DFT results

Calculations on tetragonal BaRhAuP [No. 129] with r2SCAN yield a shear modulus of 34.3 GPa, a Young's modulus of 89.7 GPa, a Poisson ratio of 0.31, a density of 8.60 g/cm³, a hydrostatic bulk modulus of 76.3 GPa and a universal anisotropy index of 1.7.
With r2SCAN, we obtain for hexagonal LiPd$_6$Si$_4$ [No. 187] a volume of 14.8 Å³/atom.
Calculations on La2Co4Ge3As [P4mm] with r2SCAN yield a shear modulus of 62.6 GPa, a Young's modulus of 158 GPa, a Poisson ratio of 0.26, a density of 7.78 g/cm³, a hydrostatic bulk modulus of 108 GPa and a universal anisotropy index of 0.28.
Calculations on Sc4AsSe2S [P2/m] with r2SCAN yield a mean Bader charge (Sc) of 1.62 e, a mean Bader charge (As) of -1.88 e, a mean Bader charge (Se) of -1.46 e and a mean Bader charge (S) of -1.69 e.